ZrSiO4 [I41/amd], Al on Si's site next to P on Si's site, charge 0 by DFT (r2SCAN) (remark: such values missed their lab check, which had only other elements) => initial-state Zr 3d core-level shift (CLS) in binding energy vs. pristine bulk, mean over 2 atoms 2.8 Å from the defect centre -0.09 eV, initial-state ΔE_B(Zr 3d), defective minus perfect crystal, for a single atom 4.1 Å from the defect centre (lower signed value of 2 site types there) -0.22 eV, Zr 3d BE(defective) − BE(pristine), initial state only, single atom, higher-valued of 2 kinds of site at 4.1 Å from the defect centre 0.20 eV
monoclinic ZrO2 [P21/c], N on O's site next to Nb on Zr's site, charge 0, on the O site with 4 Zr at 2.15 to 2.27 Å by DFT (r2SCAN) (remark: such values missed their lab check, which had only other elements) => Zr 3d binding energy shift relative to defect-free bulk in the initial-state approximation (single atom 2.7 Å from the defect centre) -0.20 eV, Zr 3d binding energy shift relative to defect-free bulk in the initial-state approximation (single atom 2.8 Å from the defect centre) -0.18 eV, Zr 3d binding energy shift relative to defect-free bulk in the initial-state approximation (single atom 3.1 Å from the defect centre) -0.07 eV, Zr 3d binding energy shift relative to defect-free bulk in the initial-state approximation (single atom 4.6 Å from the defect centre) 0.12 eV
ordered Hf0.5Zr0.5O2 [Pc, no. 7], La_Hf–Ta_Hf pair, ferroelectric orthorhombic phase with alternating (001) planes of Hf and Zr, q = 0 by DFT (r2SCAN) (remark: such values missed their lab check, which had only other elements) => Zr 3d binding energy shift relative to defect-free bulk in the initial-state approximation (single atom 3.4 Å from the defect centre) -0.21 eV